With PET-OMAD-S (machine-learned potential), we obtain for Ru2MoHf3 in P4/mmm a shear modulus (Hill average) of 73.51 GPa, a Young's modulus (Hill average) of 193.8 GPa, an elastic constant C11 of 313.8 GPa, an elastic constant C12 of 117.6 GPa, an elastic constant C13 of 109.1 GPa and an elastic constant C33 of 302.8 GPa.
Calculations on CaCl2-type GeO2 (4.5 GPa) with MACE-MPA-0 (machine-learned potential) yield a lowest optical phonon at the zone centre (negative if imaginary) of 154.1 cm⁻¹.
Calculations on TlAlK2Te4 in I-42m with HSE06 yield a computed band gap of 1.40 eV.
Calculations on AgLaOSe in P4/nmm (under uniaxial strain of +1% in the [001] direction) with DD-RSH-CAM+SOC yield a computed smallest direct gap of 2.456 eV.